Simulation summary

Calculations on Cd4Te3Se (space group P-43m) ((111) plane strained biaxially by +1.5%) with PBE+D3(BJ) yield a volume of 34.1 Å³/atom.